Si₃H₈* + F* -> SiH₃SiH₂SiH₂* + HF* step on the Si-terminated Mo₃Si(110) slab | rev-vdW-DF2 | silicon-hydrogen distance in the activated complex (bond being broken): 2.17 angstrom | forming H-F bond distance at the TS: 1.16 angstrom | abs(ν_imag) at the TS, rigid slab: 801 1/cm | net Bader charge of the adsorbate at the transition state: -0.76 e | E_ZPE(TS) − E_ZPE(IS): -0.09 eV
crystalline SiCl₄, molecular crystal, SG P21/c, 4 f.u./primitive cell, hypothetical packing modeled on the Ge analog | r²SCAN-D4//rev-vdW-DF2 (remark: the same calculation in rev-vdW-DF2 missed its lab check on differences between like compounds; melting and decomposition are ignored) | base-10 logarithm of the vapor pressure in Pa at -100 °C: 0.9 | base-10 logarithm of the vapor pressure in Pa at -50 °C: 3.7 | base-10 logarithm of the vapor pressure in Pa at 0 °C: 5.4 | base-10 logarithm of the vapor pressure in Pa at 25 °C: 6.0 | sublimation point at 1 Torr: 192 K
Ti₂SnC MAX phase in P6₃/mmc, structure optimized with r2SCAN | r²SCAN+SOC + Boltzmann transport with a constant mean free path (remark: the same calculation in r2SCAN missed its lab check; so anisotropic that a polycrystal's value can lie far from the mean) | apparent charge-carrier density from the modulus of the mean Hall constant at 295 K: 4.09 ×10²² cm⁻³ | carrier Hall mobility normalised to a mean free path of 1 nm at 295 K: 1.16 cm²/Vs
polar o-HfO₂ (100) (bulk Pmn2_1, free-standing slab, 7 cation layers), 3.4 x 5.1 x 3.8 Å reference cell for hkl, uncovered surfaces | one-shot HSE06 on r²SCAN+rVV10 orbitals and geometries (remark: this method missed its lab check; it may have no barrier to the lower form; only metastable; the k-mesh can miss a band edge) | ionization energy from the bulk VBM averaged over both surfaces: 6.47 eV
reaction Ir(acac)3(g) + 15/2 H2(g) → Ir(s) + 6 CO(g) + 9 CH4(g), acac: acetylacetonate | ωB97M(2) with measured sublimation enthalpies (remark: the same calculation in ωB97M-V missed its lab check) | heat of reaction at 298 K (ΔH): -2.47 eV
CoCl* on Si-terminated CoSi₂(111) precovered with 16.1 Si*/nm², lateral cell area: 1.12 nm² | rev-vdW-DF2 | q_Bader(ads): -1.00 e | ΔWF on adsorption: 0.02 eV | highest unscaled harmonic adsorbate frequency ω_max: 326 1/cm
the reaction CH3NC(CH)O* + O* → CH3NC(C)O* + OH* on Ru(10-11) | RPBE//rev-vdW-DF2 | E_TS − E_IS, with the reactants adsorbed separately as the initial state: 1.32 eV
interstitial H in amorphous InGaZnO4, 168-atom sample no. 5 | HSE06 + transition-state theory with r²SCAN prefactors (remark: a learned potential made the glass; the activation energy is too high, to judge by measurements) | lg(D / cm² s⁻¹) at 100 °C for q = +1: -17.7 | lg(D / cm² s⁻¹) at 200 °C for q = +1: -14.4 | lg(D / cm² s⁻¹) at 300 °C for q = +1: -12.3 | lg(D / cm² s⁻¹) at 400 °C for q = +1: -10.7
Ge(100)-(2×1) with coadsorbed OH and H (one pair per dimer, all OH along one edge of the dimer row), band of the Ge-O stretch of OH bonded to Ge (one mode per cell) at the reacting site after the step O-H* + Hf(NMe2)4 → O-Hf(NMe2)3* + HNMe2, A_cell = 1.3 nm² | r²SCAN+rVV10 (remark: not checked against measurements; this method's intensities are noisy on Si and Ge, and weak ones by twofold or more; the product may have lower forms) | out-of-plane IR intensity per cell: 13 km/mol
rutile SnO₂ in P4₂/mnm, C(O), charge -1, spin 1/2, about C2v symmetry, nucleus: O with 3 Sn at 1.99 to 2.12 Å, 2.72 Å from the atom with the most spin | r²SCAN on HSE06 geometries | C_Q(¹⁷O): 5.55 MHz | net unpaired spin inside the atomic Voronoi polyhedron: 0.002 electrons
tungstenite (WS₂) in P6₃/mmc, Na(W) | HSE06 hybrid DFT (remark: this charge state isn't settled) | Na–S nearest-neighbour bond length for charge 0: 2.53 angstrom | Na displacement from the ideal lattice site, charge state 0: 0.04 angstrom | Na–S nearest-neighbour bond length for charge -1: 2.53 angstrom | Na displacement from the ideal lattice site, charge state -1: 0.01 angstrom | Na–S nearest-neighbour bond length for charge -2: 2.53 angstrom | Na displacement from the ideal lattice site, charge state -2: 0.04 angstrom
TiN(111), with a full layer of O in the places of the next N, and H on one O in three, C atom (in a molecule with no bond to the surface; bonded to 3 H and N; one of 3 alike) of intact adsorbed NMe3, coverage 1.08 per nm² | PBEsol ΔSCF on r²SCAN+rVV10 geometries (remark: its lab check passed, but had no case like this; an idealized termination; the hole is probably overscreened in this small cell; a charge-transfer final state, so the main line may lie higher) | E_B(C 1s) (E_F = 0, calibrated to one experimental line): 287.49 eV
GaN, Co(Ga), charge 0, spin 2, about Cs symmetry, nucleus: Ga with 4 N at 1.94 to 1.96 Å, 3.16 Å from the atom with the most spin | HSE06 hybrid DFT | e²qQ/h for ⁶⁹Ga: 5.66 MHz | electric field gradient asymmetry parameter: 0.17 | net unpaired spin inside the atomic Voronoi polyhedron: 0.009 electrons | N_s↑ − N_s↓ in the atom's PAW sphere: 0.001 electrons | PAW-sphere p spin population of the atom: 0.005 electrons | N_d↑ − N_d↓ in the atom's PAW sphere: 0.004 electrons
gas-phase dissociation Si(nPr)(OMe) → Si(OMe) + nPr | r²SCAN-D4//ωB97X-D3(BJ) (remark: not checked against measurements) | BDE at 0 K: 2.71 eV
wurtzite AlN with B on 4.17% of the cation sites, stress-free, one quasi-random Al46B2N48 cell | DFT (PBEsol) | ε_⊥(0) relative to c at fixed strain: 8.45 | ε_zz (static, z ∥ c) at constant strain: 9.94
monoclinic ZrO2 in P21/c, Sb on Zr's site, in its lowest form at each charge | HSE06 hybrid DFT (remark: not checked against measurements) | formation energy relative to the unstrained crystal at -1.5% hydrostatic volume strain, charge +1, Fermi energy at the valence band edge: -10 meV | formation energy relative to the unstrained crystal at +1.5% hydrostatic volume strain, charge +1, Fermi energy at the valence band edge: -11 meV | formation enthalpy change of the defect in charge state +1 with -2% equibiaxial strain in the (001) plane, Fermi energy at the valence-band edge: -335 meV | formation enthalpy change of the defect in charge state +1 with +2% equibiaxial strain in the (001) plane, Fermi energy at the valence-band edge: 204 meV | ΔE^f (q = +1, E_F = E_v, σ ∥ [100], ε = -1%): -40 meV | ΔE^f (q = +1, E_F = E_v, σ ∥ [100], ε = +1%): 40 meV
NiSi (MnP-type), (110) twin boundary, Al on Ni site, replacing the most tightly squeezed nickel atom, one solute atom for every 0.68 nm² | r2SCAN meta-GGA (remark: not checked against measurements) | solute segregation energy, referenced to a substitutional site in bulk NiSi (negative values favour segregation): -0.09 eV
decomposition of surface-bound AlH₃ to surface-bound AlH₂ and hydrogen adatom on Ni(111) | harmonic transition-state theory on RPBE//rev-vdW-DF2 (remark: a reactant or product has no intact minimum; further bonds break past the saddle) | log10 k_f(200 °C) in s⁻¹: 13.0 | log10 k_f(300 °C) in s⁻¹: 13.1 | log10 k_f(400 °C) in s⁻¹: 13.1 | base-10 logarithm of the reactive sticking coefficient at 300 °C: 0.0
wurtzite-type ZnO with strontium substituted on 25% of the cation sites, fully relaxed, single Zn₃₆Sr₁₂O₄₈ SQS | r2SCAN meta-GGA (remark: not checked against measurements) | a-axis lattice constant: 3.410 angstrom | unit-cell parameter c: 5.371 angstrom
BaZnSi in P6₃/mmc, structure optimized with r2SCAN | PBEsol + Boltzmann transport with a constant relaxation time (remark: the same calculation in r2SCAN missed its lab check on Hall coefficients for a constant mean free path; the mean Hall coefficient's sign depends on the scattering that is assumed; so anisotropic that a polycrystal's value can lie far from the mean) | low-field Hall coefficient R_0 for H ∥ a at T = 295 K: -10.8 ×10⁻¹⁰ m³/C | R_H (ordinary, B → 0, B ∥ c, T = 295 K, negative if electron-like): 33.8 ×10⁻¹⁰ m³/C | ordinary R_H at 295 K (low-field limit, directional average, negative if electron-like): 4.09 ×10⁻¹⁰ m³/C
WSi₂ in I4/mmm, C11b-type, sheared along [110] on the (001) plane, remaining stresses relaxed to zero | r2SCAN meta-GGA | relative volume change at 1.4% shear strain: 0.0 % | relative volume change at 3.5% shear strain: 0.1 % | relative volume change at 7% shear strain: 0.4 % | relative volume change at 10.5% shear strain: 0.8 % | relative volume change at 14% shear strain: 1.4 % | relative volume change at 17.5% shear strain: 2.2 %
Mo(O)H₂⁺ formation from gas-phase MoO₂H₂ (e⁻ + MoO₂H₂ → Mo(O)H₂⁺ + O + 2e⁻) | PBE0-D3(BJ)//ωB97X-D3(BJ) (remark: not checked against measurements) | thermochemical threshold at 0 K: 14.63 eV
an extra Cu atom in amorphous SrTiO3, mean over cells' lowest sites | DD-PBE0 on r²SCAN geometries (remark: not checked against measurements; a learned potential made the glass) | (2+/+) charge transition level above the VBM: 2.69 eV
an O vacancy near the interface of amorphous HfO2 on amorphous In2O3, 0.0 Å into the amorphous HfO2 from interface 1 | HSE06 hybrid DFT (remark: one site in one model; shallow levels aren't counted; a lower structure may be missing) | stable defect charge from VBM to CBM of amorphous In₂O₃: 2 e
gaseous Sb(NH2)2⁺, singlet, cation of: diamidoantimony | ωB97X-D3(BJ) | charge on the Sb atom from Hirshfeld population analysis (HPA): 0.85 e | Hirshfeld charge per amido ligand: 0.08 e
gaseous SnCl2Br2⁻, doublet, anion of: dibromodichlorotin | ωB97X-D3(BJ) | charge on the Sn atom from Hirshfeld population analysis (HPA): 0.31 e | Hirshfeld partial charge on each chlorine atom: -0.31 e | Hirshfeld partial charge on each bromine atom: -0.35 e | Sn Hirshfeld spin population: 0.36 | unpaired spin population on each chlorine from Hirshfeld analysis: 0.07 | unpaired spin population on each bromine from Hirshfeld analysis: 0.25
α-quartz SiO2 in P3221, interstitial H next to interstitial O, in its lowest form at each charge | DD-r²SCAN (remark: not checked against measurements) | P_min (q = +1, E_F at VBM), lowest principal value of the elastic dipole tensor P_ij (P > 0 for expansion): 0.4 eV | median eigenvalue of P_ij for q = +1 and E_F = E_v (positive = lattice expansion): 1.9 eV | largest principal elastic dipole component, q = +1, Fermi level referenced to and set at the VBM (positive sign for lattice dilation): 4.7 eV
otherwise clean Si₀.₂₅Ge₀.₇₅(001)-2×1, reaction H* + H* → H2(g) (recombinative desorption) at the two atoms of one dimer (Si-H and Si-H), lateral cell area of 2.51 nm² | transition-state theory on rev-vdW-DF2//r²SCAN+rVV10 (remark: r2SCAN+rVV10 missed its lab check on barriers; one random arrangement of the alloy) | log10 of k in 1/s for the activated step at a temperature of 300 °C: -5.7 | log10 of k in 1/s for the activated step at a temperature of 400 °C: -2.8 | log10 of k in 1/s for the activated step at a temperature of 500 °C: -0.7
amorphous Si₃N₄ with 4.3 NH₂ and 4.3 NH per 100 Å² of surface, reaction [C4H10O3Si]H* + HfCp(NMe2)3 → [C4H10O3Si]Hf(C5H5)(NMe2)2* + HNMe2 (HfCp(NMe2)3 = (cyclopentadienyl)tris(dimethylamido)hafnium) at a full inhibitor layer of butyltrihydroxysilane (bound by Si(nBu)(OH)3 + NH2* → SiC4H11O3* + NH3; 3.4 per nm²), slab cell with a surface area of 1.16 nm² | HSE06-D3(BJ)//r²SCAN+rVV10 (remark: not checked against measurements; its edge-sharing tetrahedra may be unusually reactive; one patch of a glass that a learned potential made; the slab has a lower form) | reaction energy to the adsorbed products, relative to the separated reactants: -0.21 eV
3R-MoS₂ in R3m, F(S), substitutional site 3a, coordination number 3 with Mo ligands, mean bond length at the site 2.40 Å | HSE06 hybrid DFT (remark: a charge may not be stable; this method missed its lab check) | (0/−) charge transition level above the VBM: 1.25 eV | (0/−) charge transition level below the CBM: 0.09 eV
Pb₂ZrTiO₆ in R3m, Al(Pb), at the 3a Wyckoff position, CN = 9 (O), d_avg = 2.77 Å, growth conditions most favourable for incorporation, Δμ(Al) = -4.53 eV, Δμ(Pb) = 0 eV, zero = pure element | r²SCAN with HSE06 band edges (remark: not checked against measurements) | E_f(q = +1, E_F = E_VBM): 0.31 eV | E_f(q = -1, E_F = E_VBM): 7.60 eV | formation energy with the Fermi level at midgap: 2.25 eV
gas-phase reaction InH2(OiPr) → InH3 + Me2CO | ωB97M-V//PBE0-D3(BJ) (remark: not checked against measurements) | one-step enthalpy of the transition state relative to the reactants at 298 K: 93.4 kJ/mol | ΔG^‡ for one step at 298 K, 1 bar: 97 kJ/mol | ΔG^‡ for one step at 500 K, 1 bar: 99 kJ/mol | ΔG^‡ for one step at 700 K, 1 bar: 101 kJ/mol